RuMoGe2Si2 in Amm2, No. 38 / MACE-MPA-0 (machine-learned potential) (remark: without LO-TO splitting) / maximum zone-center phonon frequency (no LO-TO splitting) 309 cm-1